Formula & Symmetry & Case & Functional & DOS within ~0.4 eV of E$_{F}$ [states/eV per atom] \\
\hline
Sr2Pd4GeAs3 & P-4m2 & - & r²SCAN & 0.492 \\
Te$_{3}$Zr & P2$_{1}$/m, monoclinic & - & rMS-RPBEl & 0.312 \\
Ag$_{3}$Ca$_{4}$Mg & P4/mmm, tetragonal & neutral silver-on-magnesium antisite defect ($\mathrm{Ag_{Mg}}$), 32-site supercell & r2SCAN+D3(BJ)-ATM & 0.684 \\
SiSrZn & P6$_{3}$/mmc, hexagonal & germanium-on-silicon substitution ($\mathrm{Ge_{Si}}$), substitution level 1/8 & AM05 & 0.294 \\
Cr3Si-type AlMo$_{3}$ & - & rhenium-on-molybdenum substitution ($\mathrm{Re_{Mo}}$), substitution level 1/24 & GGA-PBEsol & 0.453 \\
MgCu2Zn4 & I4/mmm & In substituting for Mg, 1 in 4 & vdW-DF3-opt1 & 0.299 \\
AgCu$_{8}$NiPt$_{2}$ & P2/m, monoclinic & - & HSE & 0.279 \\
C$_{4}$HfV$_{3}$ & R$\bar{3}$m, rhombohedral & - & r²SCAN & 0.452 \\